First-principles data

With rev-vdW-DF2//r2SCAN+rVV10, we obtain for the reaction Al(CF3COO)2* + F* → AlF(CF3COO)2(g) at the added Al atom (originally bonded to 5 F) on α-AlF3(01-12) with one added AlF3 unit (1.92 nm² cell) (remark: not checked against measurements) an energy cost of releasing the etch product from the surface into the gas phase of 3.76 eV.